Simulation summary

[r2SCAN] AuPtPd₆ in P4/mmm, tetragonal: magnetisation = 0.24 T, spin polarisation at Fermi level = -64 %
[r2SCAN] YScW2N6 in C2/c: shear modulus = 52.9 GPa, Young's modulus = 139 GPa, Poisson ratio = 0.31, density = 6.48 g/cm³, hydrostatic bulk modulus = 118 GPa, universal anisotropy index = 0.87